Calculated properties

With DFT-PBE, we obtain for cubic Ag1 Au2 Ni1 (space group F-43m, #216) (on the lattice of Cu2NiAg) a N(E) within ~0.2 eV of E_F of 0.385 states/eV per atom, a mean magnitude of the group velocity on the Fermi surface of 7.402 10⁵ m/s and a highest spin magnetic moment among all atomic sites of 0.000 μ_B.
Calculations on beta-brass (CuZn) (space group Pm-3m) (-3.6% biaxial strain in the (110) plane, other dimensions held) with DFT-PBEsol yield a N(E) within ~0.2 eV of E_F of 0.233 states/eV per atom, a mean magnitude of the group velocity on the Fermi surface of 13.19 10⁵ m/s, a strain energy of 36.56 meV/atom and a mean in-plane normal stress in the tension-positive convention of -14.59 GPa.
Calculations on hexagonal Bi1 Sb1 Te4 (space group P-6m2, #187) with PBE+D3(BJ) yield a N(E) within ~0.2 eV of E_F of 0.700 states/eV per atom.
With DFT-PBEsol, we obtain for C54 TiSi₂ (space group Fddd, #70) (+2% biaxial strain in the (001) plane, other dimensions held) a N(E) within ~0.2 eV of E_F of 0.375 states/eV per atom.
With r²SCAN+rVV10, we obtain for TiGe2 (space group I4/mmm) a N(E) within ~0.2 eV of E_F of 0.851 states/eV per atom and a mean magnitude of the group velocity on the Fermi surface of 4.627 10⁵ m/s.
With GFN1-xTB (tight binding), we obtain for Si-II (+2.4% uniaxial strain along [110], other dimensions held) a N(E) within ~0.2 eV of E_F of 0.537 states/eV per atom, a mean magnitude of the group velocity on the Fermi surface of 8.100 10⁵ m/s, a strain energy of 6.824 meV/atom and a uniaxial stress (tension positive) of 5.347 GPa.
With DFT (LDA), we obtain for MnAl (space group Pm-3m) (+4.5% shear strain between [110] and [001]) a N(E) within ~0.2 eV of E_F of 1.040 states/eV per atom, a mean magnitude of the group velocity on the Fermi surface of 2.732 10⁵ m/s, a spin polarisation in the vicinity of the Fermi level of -80.90 %, a highest spin magnetic moment among all atomic sites of 1.692 μ_B, a strain energy of 9.524 meV/atom and a shearing stress of 5.736 GPa. Experimentally, unstrained MnAl (τ, P4/mmm) has an ordered moment of 1.94 μB (for Mn).
With PW91, we obtain for orthorhombic S2 W1 Zr1 (space group Pmm2, #25) a N(E) within ~0.2 eV of E_F of 0.546 states/eV per atom and a mean magnitude of the group velocity on the Fermi surface of 4.617 10⁵ m/s.